Computed values

bare Si(100) in the p(2×2) buckled-dimer reconstruction, surface Si atom (bonded to 3 Si, and to Cl of the adsorbate; 0.4 Å below the adsorbate-free surface's top heavy atom) beside reacted SiCl2 (split into ClSi (on Si) and Cl (on Si)), coverage 0.85 per nm² / PBEsol ΔSCF on r2SCAN+rVV10 geometries (remark: its lab check passed, but had no case like this; other products may be lower) / core-level Si 2p3/2 binding energy (from the vacuum level of the adsorbate-free surface, calibrated to one measured line) 105.10 eV / core-level Si 2p3/2 binding-energy shift (relative to the substrate's own line) 0.76 eV
bare Co(0001), Si atom (bonded to 3 C and Cl) of intact adsorbed SiMe3Cl, coverage 1.19 per nm² / PBEsol ΔSCF on r2SCAN+rVV10 geometries (remark: its lab check passed, but had no case like this; at best metastable, as a reacted form is lower; the hole is probably overscreened in this small cell) / core-level Si 2p3/2 binding energy (from the Fermi level, calibrated to one measured line) 101.22 eV
amorphous Si₃N₄ bearing 4.3 NH₂ groups and 4.3 NH groups per square nanometer, surface Si atom (bonded to 3 N, and to F of the adsorbate; 2.3 Å below the adsorbate-free surface's top heavy atom) beside reacted SiF4 (split into F3Si (on N) and F (on Si)), coverage 0.86 per nm² / HSE06 ΔSCF on r2SCAN+rVV10 geometries (remark: its lab check passed, but had no case like this; one small patch, and a learned potential made the glass; the surface is metastable, as it has a lower form; other products may be lower) / core-level Si 2p3/2 binding energy (from the vacuum level of the adsorbate-free surface, calibrated to one measured line) 105.66 eV / core-level Si 2p3/2 binding-energy shift (relative to the substrate's own line) 0.40 eV
silanol-terminated SiO₂ (α-cristobalite, (101) face) with 4.9 single ≡Si–OH sites per nm², Si atom (in C5H15N2Si; bonded to 2 N and C, and to O of the surface) of the adsorbed product of the step O-H* + SiMe2(NMe2)2 → O-SiMe(NMe2)2* + CH4, coverage 0.61 per nm² / r2SCAN ΔSCF on r2SCAN+rVV10 geometries (remark: its lab check passed, but had no case like this; the product may have lower forms) / core-level Si 2p3/2 binding energy (from the vacuum level of the adsorbate-free surface, calibrated to one measured line) 107.01 eV / core-level Si 2p3/2 binding-energy shift (relative to the substrate's own line) -1.63 eV / initial-state part of the Si 2p3/2 shift (relative to the substrate's own line) -1.30 eV / final-state (screening) part of the Si 2p3/2 shift (relative to the substrate's own line) -0.33 eV
bare TiN (100) substrate, Si atom (bonded to H and 3 N, and to N of the surface) of intact adsorbed SiH(NMe2)3, coverage 0.86 per nm² / r2SCAN ΔSCF on r2SCAN+rVV10 geometries (remark: its lab check passed, but had no case like this; the hole is probably overscreened in this small cell) / core-level Si 2p3/2 binding energy (from the Fermi level, calibrated to one measured line) 102.33 eV
pristine (001) facet of C54-type TiSi₂, surface Si atom (bonded to 2 Si and 4 Ti, and to Co of the adsorbate; level with the adsorbate-free surface's top heavy atom; one of 2 alike) beside intact adsorbed CoCp2, coverage 0.64 per nm² / r2SCAN ΔSCF on r2SCAN+rVV10 geometries (remark: its lab check passed, but had no case like this; the thin slab distorts; the surface is metastable, as it has a lower form; partly dissociated, with a bond stretched by over 18%) / core-level Si 2p3/2 binding energy (from the Fermi level, calibrated to one measured line) 99.06 eV / core-level Si 2p3/2 binding-energy shift (relative to the substrate's own line) 0.08 eV / initial-state part of the Si 2p3/2 shift (relative to the substrate's own line) 0.10 eV / final-state (screening) part of the Si 2p3/2 shift (relative to the substrate's own line) -0.02 eV
clean Ru(0001), Si atom (in ClSi; bonded to Cl, and to 3 Ru of the surface) of reacted Si2Cl6 (split into ClSi (on Ru), 3 × Cl (on Ru) and Cl2Si (on Ru)), coverage 0.99 per nm² / r2SCAN ΔSCF on r2SCAN+rVV10 geometries (remark: its lab check passed, but had no case like this; other products may be lower) / core-level Si 2p3/2 binding energy (from the Fermi level, calibrated to one measured line) 99.83 eV
uncovered (111) face of CoSi₂ with a terminal silicon–cobalt–silicon trilayer, surface Si atom (bonded to 3 Co and Si, and to N of the adsorbate; level with the adsorbate-free surface's top heavy atom; one of 2 alike) beside intact adsorbed SiMe2(NMe2)2, coverage 0.91 per nm² / r2SCAN ΔSCF on r2SCAN+rVV10 geometries (remark: its lab check passed, but had no case like this) / core-level Si 2p3/2 binding energy (from the Fermi level, calibrated to one measured line) 99.34 eV / core-level Si 2p3/2 binding-energy shift (relative to the substrate's own line) -0.05 eV / initial-state part of the Si 2p3/2 shift (relative to the substrate's own line) 0.11 eV / final-state (screening) part of the Si 2p3/2 shift (relative to the substrate's own line) -0.16 eV
clean NiSi(010) surface (indexed in Pnma with b as the shortest axis), surface Si atom (bonded to 4 Ni and Si, and to C of the adsorbate; 0.2 Å above the adsorbate-free surface's top heavy atom; one of 2 alike) beside intact adsorbed C2H2, coverage 0.89 per nm² / RPBE ΔSCF on r2SCAN+rVV10 geometries (remark: its lab check passed, but had no case like this; the thin slab distorts; the surface is metastable, as it has a lower form) / core-level Si 2p3/2 binding energy (from the Fermi level, calibrated to one measured line) 99.30 eV / core-level Si 2p3/2 binding-energy shift (relative to the substrate's own line) -0.38 eV
bare monoclinic HfO2(-111), Si atom (bonded to 4 Cl, and to O of the surface) of intact adsorbed SiCl4, coverage 0.76 per nm² / PBEsol ΔSCF on r2SCAN+rVV10 geometries (remark: its lab check passed, but had no case like this; at best metastable, as a reacted form is lower) / core-level Si 2p3/2 binding energy (from the vacuum level of the adsorbate-free surface, calibrated to one measured line) 108.10 eV
amorphous InGaZnO4 with 6.9 OH per nm², Si atom (bonded to 4 Cl, and to 2 O of the surface) of intact adsorbed SiCl4, coverage 0.86 per nm² / PBEsol ΔSCF on r2SCAN+rVV10 geometries (remark: its lab check passed, but had no case like this; one small patch, and a learned potential made the glass; the surface is metastable, as it has a lower form; at best metastable, as a reacted form is lower) / core-level Si 2p3/2 binding energy (from the vacuum level of the adsorbate-free surface, calibrated to one measured line) 107.97 eV
adsorbate-free (100) surface of Si₀.₅Ge₀.₅ with p(2×2)-ordered tilted dimers, surface Si atom (bonded to 2 Si, and to O of the adsorbate; 0.6 Å below the adsorbate-free surface's top heavy atom) beside reacted MoO2Cl2 (split into ClMoO2 (on Ge and Si) and Cl (on Si)), coverage 0.82 per nm² / HSE06 ΔSCF on r2SCAN+rVV10 geometries (remark: its lab check passed, but had no case like this; one random arrangement of the alloy; other products may be lower) / core-level Si 2p3/2 binding energy (from the vacuum level of the adsorbate-free surface, calibrated to one measured line) 105.35 eV / core-level Si 2p3/2 binding-energy shift (relative to the substrate's own line) 1.12 eV
clean W(110), Si atom (bonded to 3 H and N, and to 2 W of the surface) of intact adsorbed trisilylamine, coverage 0.88 per nm² / r2SCAN ΔSCF on r2SCAN+rVV10 geometries (remark: its lab check passed, but had no case like this; partly dissociated, with a bond stretched by over 18%; at best metastable, as a reacted form is lower) / core-level Si 2p3/2 binding energy (from the Fermi level, calibrated to one measured line) 100.52 eV